First-principles data

Compound & Symmetry & Functional & Largest static nonlinear optical coefficient d for parallel polarisations [pm/V] & Static Kurtz–Perry effective NLO coefficient d$_{KP}$ [pm/V] \\
\hline
AgInS$_2$ & Pna2$_1$ & r2SCAN, static, by perturbation theory & 13.23 & 6.00 \\
K$_4$(C$_4$H$_4$O$_6$)$_2$·H$_2$O & C2 & r2SCAN, static, by perturbation theory & 0.23 & 0.17 \\
defect chalcopyrite ZnIn$_2$Te$_4$ & - & r2SCAN, static, by perturbation theory & 111.33 & 81.49 \\
Na$_2$(C$_3$H$_6$O$_4$SCl)$_2$·H$_2$O & C2/c & the static χ⁽²⁾, static, by perturbation theory & 0.00 & 0.00 \\
RbZnI3 & Cmc21 & r2SCAN, static, by perturbation theory & 7.94 & 3.23 \\
gamma-S$_3$O$_9$ & - & r2SCAN, static, by perturbation theory & 0.47 & 0.279 \\
Mg2InPN4 & Pmn21 & r2SCAN, static, by perturbation theory & 3.36 & 2.268 \\
SrBi$_4$Ti$_4$O$_{15}$ & Cmc2$_1$ & r2SCAN, static, by perturbation theory & 16.07 & 7.90 \\
CsBeCl$_3$ & R3m & r2SCAN, static, by perturbation theory & 0.81 & 0.55 \\
RbAgGeF6 & P312 & r2SCAN, static, by perturbation theory & 0.13 & 0.0875 \\
TlGeF$_3$ & P1 & r2SCAN, static, by perturbation theory & 8.91 & 4.1031 \\
NaErTi$_2$O$_6$ & Pmn2$_1$ & r2SCAN, static, by perturbation theory & 21.17 & 9.13 \\
Cu$_2$WSe$_4$ & I-42m & r2SCAN, static, by perturbation theory & 53.08 & 38.85 \\
KLiGeF$_6$ & P312 & r2SCAN, static, by perturbation theory & 0.11 & 0.0774 \\
Ti(NO$_3$)$_4$ & P2$_1$/c & the static χ⁽²⁾, static, by perturbation theory & 0.00 & 0.00 \\
Sm$_3$TaO$_7$ & C222$_1$ & r2SCAN, static, by perturbation theory & 0.18 & 0.13 \\
As2SO6 & P21212 & r2SCAN, static, by perturbation theory & 1.22 & 0.892 \\
TlCaAsO$_4$·6H$_2$O & Pmn2$_1$ & r2SCAN, static, by perturbation theory & 1.87 & 1.04 \\
CdZn$_2$S$_3$ & Cc & r2SCAN, static, by perturbation theory & 13.83 & 9.98 \\
Bi7Ti4NbO21 & C2 & r2SCAN, static, by perturbation theory & 14.37 & 6.43 \\
As$_4$S$_5$ & P2$_1$ & r2SCAN, static, by perturbation theory & 5.12 & 3.44 \\
Ag$_2$SiO$_3$ & P2$_1$2$_1$2$_1$ & r2SCAN, static, by perturbation theory & 0.29 & 0.21 \\
ZnBe$_2$Se$_3$ & Cc & r2SCAN, static, by perturbation theory & 9.67 & 6.88 \\
RbZnBr$_3$ & Cmc2$_1$ & r2SCAN, static, by perturbation theory & 2.99 & 1.21 \\